Crystal  System  Method  Remark  Result
amorphous SiO2 with 4.1 OH per nm²  reaction O-H* + Si2Cl6 → O-Si(SiCl3)Cl2* + HCl (first ligand exchange; SiCl3 = trichlorosilyl), 1.45 nm² cell  HSE06-D3(BJ)//r2SCAN+rVV10  not checked against measurements; one patch of a glass that a learned potential made  energy of adsorption before reaction, with negative values for bound states -0.97 eV; reaction energy from separated reactants to separated products -0.67 eV; energy change from the separated reactants to the separated products, at the energetically preferred site found -0.80 eV; ΔE_rxn from the separated reactants to the adsorbed products, prior to desorption -1.08 eV; energy of desorption of the gaseous product 0.40 eV
antiparallel bilayer HfSe₂ with AbC AcB stacking  +4% equibiaxial strain, bottom-up stacking notation, uppercase anions  optB86b-vdW  not checked against measurements  potential step (top vacuum minus bottom vacuum) 45.3 mV; interlayer shear mode of rigid layers 11.8 cm-1; wavenumber of the rigid-layer breathing mode 26.4 cm-1; interlayer electrostatic potential difference (top minus bottom, averaged over each layer's atoms) 37.3 mV
nitrogen in-diffusion at Rh(100)  1.7 N atoms/nm², from the lowest-energy site within 2.15 Å below the surface to the lowest-energy site at a depth of 2.15–4.3 Å  r2SCAN+rVV10 on rescaled rev-vdW-DF2 geometries  -  overall ΔE‡ (no ZPE correction) 2.06 eV
amorphous In-Zn oxide (In:Zn = 1:2)  Zn atom (bonded to 4 O; 2.49 Å from the defect) at an O vacancy holding two H (charge 0; as two H on metals; the missing O was bonded to 2 In and 2 Zn; nearest metals Zn at 1.9 Å, In at 2.1 Å, In at 2.2 Å, Zn at 3.0 Å and Zn at 3.3 Å)  r2SCAN  such values missed their lab check; a learned potential made the glass  ⁶⁷Zn NMR quadrupolar coupling parameter C_Q -22.1 MHz; quadrupolar asymmetry 0.81
wurtzite AlN co-doped with Li (12.5% of cation sites) and Hf (25% of cation sites)  fully relaxed, single Al₃₀Hf₁₂Li₆N₄₈ SQS  r2SCAN+rVV10  -  mean Z*_⊥(Al), perpendicular to c 2.65 e; mean Born dynamical charge of Al along [0001] or [001] (c axis) 2.87 e; mean Z*_⊥(Li), perpendicular to c 0.91 e; mean Born dynamical charge of Li along [0001] or [001] (c axis) 1.04 e; mean Z*_⊥(Hf), perpendicular to c 3.56 e; mean Born dynamical charge of Hf along [0001] or [001] (c axis) 4.18 e
amorphous SiBCN with 8 at.% H (Si₂₈B₂₄N₅₄C₈H₁₀ model)  reaction B-N + NH3 → B-NH2 + H-N of one molecule with one B-N bond, selected typical bond: 1.45 Å, target B coordination: 2 N and 1 C, leaving N coordination: 1 B and 2 Si, angles to the bond at that N: 104°, 116°  rev-vdW-DF2 on r2SCAN+rVV10 geometries  not checked against measurements; the glass is a bond-switching model; other bonds change too; this glass's gap and easiest reactions may be those of defects  relative energy ΔE of the reactant complex (free gas + empty glass = 0) -1.31 eV
unsupported (001) nanosheet comprising 6 cationic layers of orthorhombic Pca21-HfO₂  polar axis along c, NH substituted for O, 2 per face per 26 Å² cell, face polarity as cut  r2SCAN on r2SCAN+rVV10 geometries  not checked against measurements; the film left that phase as it relaxed, and what it became depends on the search  area-normalized excess energy ΔE/2A (average of both faces, relative to the crystal and free NH₃ and H₂O at 0 K) 2.906 J/m^2; energy above the monoclinic bulk (space group P21/c), with NH₃ and H₂O referenced to the free molecules at 0 K 853.7 meV per cation
gaseous In(CH2SiMe3)Cl2  name: dichloro(trimethylsilylmethyl)indium  ωB97X-D3(BJ)  -  ZPE 3.832 eV